Computed values

polar orthorhombic (Pca21) Hf0.5Zr0.5O2 with Sc on 6.25% of the cation sites and compensating vacancies on 1.56% of the O sites, (111) film at -2% biaxial strain, one quasi-random Hf15Zr15Sc2O63 cell, uniform polarization reversal with oxygen crossing the cation planes, through Pbcm
functional: r2SCAN+rVV10
average relative displacement of anions and cations on polarization reversal: 0.678 Å
effective anion charge averaged over the switching path: -2.01 e